DFT results

1. Sr3Al2Ge2 (Immm), (001) surface, ending in Sr over Ge: r²SCAN surface energy σ 0.44 J m-2
2. TiW (P21/m), (10-1) surface, ending in Ti2W over TiW2: r²SCAN surface energy σ 2.62 J m-2
3. MgRhTeO6 (P-31c), (10-12) surface, ending in 2 O over 2 O and RhTe: r²SCAN surface energy σ 0.98 J m-2
4. Ho2Au2Sn (P42/mnm), (100) surface, ending in half a plane of Sn over 2 Au: r²SCAN surface energy σ 1.13 J m-2
5. Tl<sub>4</sub>Ta<sub>2</sub>S<sub>11</sub>(001) (P-1, no. 2), terminated by S over Tl: r2SCAN+rVV10 surface energy σ 0.28 J m-2
6. BiN<sub>2</sub>F<sub>3</sub>(10-4) (P2<sub>1</sub>/m, no. 11), terminated by 3 F (out of BiN<sub>2</sub>F<sub>3</sub>) over BiN<sub>2</sub> (out of BiN<sub>2</sub>F<sub>3</sub>) and BiN<sub>2</sub>F<sub>3</sub>: r2SCAN+rVV10 surface energy σ 0.23 J m-2
7. Fe<sub>2</sub>MoAl(110) (Fm-3m, no. 225), terminated by Fe<sub>2</sub>MoAl over Fe<sub>2</sub>MoAl: r²SCAN surface energy σ 2.27 J m-2
8. BiIn<sub>2</sub>S<sub>4</sub>(101) (Imma, no. 74), terminated by half a layer of In over In and 4 S: r2SCAN+rVV10 surface energy σ 0.28 J m-2
9. La<sub>4</sub>AsSe<sub>3</sub>(100) (I4/mmm, no. 139), terminated by La<sub>4</sub>AsSe<sub>3</sub> over La<sub>4</sub>AsSe<sub>3</sub>: r2SCAN+rVV10 surface energy σ 0.76 J m-2
10. ScRh<sub>2</sub>Ge(112) (I4/mmm, no. 139), terminated by ScRh<sub>2</sub>Ge over ScRh<sub>2</sub>Ge: r²SCAN surface energy σ 1.33 J m-2
11. ZnBeTe<sub>2</sub>(010) (Pmn2<sub>1</sub>, no. 31), terminated by ZnTe over BeTe: r2SCAN+rVV10 surface energy σ 0.49 J m-2
12. ullmannite-type IrSbSe (P213), (110) surface, ending in Se over Ir2SbSe: r²SCAN surface energy σ 1.53 J m-2
13. Ce5AgSn3 (P63/mcm), (0001) surface, ending in half a plane of Ce2Ag over Ce3Sn3: r²SCAN surface energy σ 0.80 J m-2
14. Tl<sub>5</sub>Se<sub>2</sub>I(001) (I4/mcm, no. 140), terminated by half a layer of I over 2 Tl: r2SCAN+rVV10 surface energy σ 0.27 J m-2
15. strontium orthogermanate(011) (P2<sub>1</sub>/c, no. 14), terminated by O over O, O and Ge: r²SCAN surface energy σ 0.94 J m-2
16. thulium pentaphosphide(10-2) (P2<sub>1</sub>/m, no. 11), terminated by half a layer of P over TmP<sub>2</sub>: r²SCAN surface energy σ 0.95 J m-2